compound & symmetry & system & theory & remark & result \\
\hline
4H-Ag & P63/mmc & - & r²SCAN + Boltzmann transport & - & phonon-limited resistivity at 373 K (along a) 2.47 μΩ cm; phonon-limited resistivity at 373 K (along c) 2.38 μΩ cm; phonon-limited resistivity at 373 K (averaged over directions) 2.44 μΩ cm \\
(100)-oriented HfF₄ surface & - & ligand transfer F* + SOCl2 → Cl* + SOFCl, which hands Cl to a top Hf atom (originally bonded to 6 F), 1.52 nm² cell & r²SCAN+rVV10 & not checked against measurements & adsorption energy before reaction (negative if bound) -1.20 eV; reaction energy (from the separated reactants to the separated products) 0.19 eV; reaction energy (from the separated reactants to the adsorbed products, before desorption) -0.32 eV; desorption energy of the gaseous product 0.50 eV \\
cristobalite-like GeSe₂ & I4̄2d & interstitial P atom (Pᵢ), with the pure elements as reservoirs & hybrid DFT (HSE06) & a lower state may be missing; not checked against measurements & formation energy with Fermi level in mid gap 2.03 eV; most stable charge with Fermi level in mid gap -1 e; formation energy with Fermi level at valence band top (charge +1) 1.28 eV; formation energy with Fermi level at valence band top (charge 0) 2.14 eV; formation energy with Fermi level at valence band top (charge -1) 3.27 eV \\
amorphous multicomponent oxide with In, Ga and Zn cations in a mole ratio of 10:1:1 & - & O atom (bonded to 3 In; to 4 In without the defect; 2.19 Å from the defect) at an O vacancy (charge 0; the missing O was bonded to 3 In; nearest metals In at 1.3 Å, In at 1.9 Å, In at 2.5 Å, In at 3.6 Å and In at 3.6 Å) & HSE06 on r²SCAN geometries & such values missed their lab check; a learned potential made the glass; includes a lasting rearrangement of the glass & quadrupole coupling C_Q of ¹⁷O 5.80 MHz \\
alpha-TeO2 & P41212 & interstitial Al & r²SCAN with HSE06 band edges & a lower state may be missing; such peaks were too low in GaN & emission peak if radiative (electron capture at charge +2) 1.52 eV \\
bare W(110) & - & Mo(CO)6 adsorbed on a full inhibitor layer of N,N-dimethylaniline (bound by PhNMe2 → C8H10N* + ½ H2; 2.0 per nm²), 1.48 nm² cell & rev-vdW-DF2//r²SCAN+rVV10 & not checked against measurements & molecular adsorption energy (negative if bound) -0.35 eV \\
the reaction Al(CH3CH(CH2)CH3)2(Me-amd)* → Al(CH3CH(CH2)CH3)2* + Me-amd* on Al-terminated θ-CuAl2(001) & - & Me-amd: N,N'-dimethylacetamidinate & optB88-vdW//rev-vdW-DF2 & the same calculation in rev-vdW-DF2 missed its lab check; the path may rise further; only an estimate, as no saddle converged & activation barrier from the adsorbed reactant 0.99 eV; energy of the transition state relative to the gas-phase reactant -1.12 eV \\
gas-phase dissociation Zn(CH2Ph)Cl → Zn(CH2Ph) + Cl & - & - & r²SCAN-D4//ωB97X-D3(BJ) & not checked against measurements & bond dissociation energy at 0 K 4.49 eV \\
clean Mo(110) & - & reaction HfCp(OMe)3 → C8H13HfO3* + H* (by C-H scission; HfCp(OMe)3 = (cyclopentadienyl)trimethoxohafnium), 1.12 nm² cell & rev-vdW-DF2//r²SCAN+rVV10 & not checked against measurements & reaction energy (from the separated reactants to the adsorbed products) -3.25 eV \\
α-Al2O3 & R-3c & interstitial Al, charge -2, spin 1/2, about C3 symmetry, nucleus: O with 4 Al at 1.82 to 2.00 Å, 3.67 Å from the atom with the most spin, mean of 3 alike & DD-PBE0 on HSE06 geometries & the state is in doubt & isotropic ¹⁷O hyperfine coupling a -1.65 MHz; axial ¹⁷O hyperfine coupling b (A∥ = a + 2b) -0.28 MHz; quadrupole coupling eQVzz/h of ¹⁷O 2.22 MHz; net spin on the atom (in its Voronoi cell) 0.002 electrons \\
the reaction CNH2* → NH2* + C* on Ni(111) & - & - & harmonic transition-state theory on RPBE//rev-vdW-DF2 & - & log10 of the forward rate constant in s⁻¹ (200 °C) -8.8; log10 of the forward rate constant in s⁻¹ (300 °C) -5.1; log10 of the forward rate constant in s⁻¹ (400 °C) -2.5; log10 of the backward rate constant in s⁻¹ (300 °C, per site at unit coverages) 3.5 \\
first intermediate in the aqueous cleavage of the Ga-O bond of Ga(OH)2(H2O)-OSi(OH)3 (a cluster model of a silicate of Ga) by HF2⁻ & - & 3 further explicit waters, etchant at 1 mol/L, a path on which the metal first binds the new group; at this point: with the bond whole and a new group other than water on the metal & B3LYP-D4/C-PCM & - & Ga-O distance (bond to the leaving group) 1.828 Å; Ga-F distance (new bond) 1.815 Å; angle between the new bond and the bond to the leaving group 110 degrees \\
an isolated pair of neutral Pd and Ba atoms & - & lowest electronic state found, relative to the separate atoms & scalar-relativistic CCSD(T) & not checked against measurements & interaction energy (1.3 Å apart) 66.88 eV; interaction energy (1.4 Å apart) 41.65 eV; interaction energy (1.5 Å apart) 25.50 eV; interaction energy (1.6 Å apart) 15.06 eV; interaction energy (1.8 Å apart) 3.932 eV; interaction energy (2 Å apart) -0.561 eV \\
adsorbed SiClOC(CH₃)(CHC(CH₃)(O)) on NiSi(111) with Ni/Si termination & - & - & RPBE//rev-vdW-DF2 & the same calculation in rev-vdW-DF2 missed its lab check & formation energy (against CH4(g), H2O(g), SiH4(g), HCl(g) and H2(g)) 4.65 eV \\
tetragonal (P42/nmc) ZrO2 with La on 3.12% of the cation sites, Y on 3.12% of the cation sites and compensating vacancies on 1.56% of the O sites & - & stress-free, one quasi-random Zr30LaYO63 cell & DFT (r2SCAN) & the same calculation in r2SCAN+rVV10 missed its lab check & energy relative to the polar Pca21 phase 6.8 meV per formula unit \\
abstraction reaction BCl₃ + SiH₃ → BCl₂ + SiH₃Cl in the gas phase & - & - & ωB97M-V//ωB97X-D3(BJ) & - & Eckart tunneling factor at the highest transition state (100 °C) 1; Eckart tunneling factor at the highest transition state (200 °C) 1; Eckart tunneling factor at the highest transition state (300 °C) 1; Eckart tunneling factor at the highest transition state (400 °C) 1 \\